Computed values

According to GGA-PBEsol, La substituting for Ba (site 2 of 2) in Ba3NbFe2O9 [P-3m1] (16.7% La) has a lattice constant a of 5.574 Å, a length of lattice vector c of 6.864 Å, a mean dopant–neighbour distance over the 12 closest atoms of 2.742 Å and a relative change in volume per atom of -0.857 %.
According to r²SCAN, a phosphorus substitutional on sulfur (next to 2 Mo and 1 Ta) in a sheet of TaMoS₂Se₂ (1 in 12) has a lattice constant a of 3.365 Å, a unit-cell parameter b of 5.837 Å, a vertical height h between the lowest and highest atoms of 3.242 Å and a change in the in-plane area per atom of 1.396 %.
According to r²SCAN+D3(BJ), As substituting for Se (site 3 of 4) in TaSe2 [P-6m2] (1 in 24) has a lattice constant a of 3.450 Å, a length of lattice vector c of 25.46 Å, a mean dopant–neighbour distance over the 3 closest atoms of 2.554 Å and a relative change in volume per atom of -0.532 %.
At the r²SCAN level, trigonal In₅BN₃P₃ [P3m1] shows a lattice constant a of 3.680 Å and a length of lattice vector c of 18.55 Å.
According to r²SCAN, a mercury substitutional on cadmium (next to 4 S) in monoclinic CdZn₂S₂Se [Cm] (1 in 6) has a lattice constant a of 6.895 Å, a unit-cell parameter b of 3.981 Å, a length of lattice vector c of 19.82 Å, a mean dopant–neighbour distance over the 4 closest atoms of 2.535 Å and a relative change in volume per atom of 0.119 %.
At the HSE level, an iron substitutional on cobalt in orthorhombic Rb₂RhCo₂S₄ [Fmmm] (1 in 8) shows a lattice constant a of 5.829 Å, a unit-cell parameter b of 10.13 Å, a length of lattice vector c of 14.33 Å, a mean dopant–neighbour distance over the 4 closest atoms of 2.255 Å and a relative change in volume per atom of 0.310 %.
At the r²SCAN level, rhombohedral OsTlCl₆ [R-3m] shows a lattice constant a of 9.576 Å and a length of lattice vector c of 8.249 Å.
According to r²SCAN, a silicon substitutional on aluminum (next to 8 Al and 4 Mo) in orthorhombic TaTiMo₂Al₁₂ [Fmmm] (1 in 24) has a lattice constant a of 7.611 Å, a unit-cell parameter b of 7.591 Å, a length of lattice vector c of 16.79 Å, a mean dopant–neighbour distance over the 12 closest atoms of 2.731 Å and a relative change in volume per atom of -0.165 %.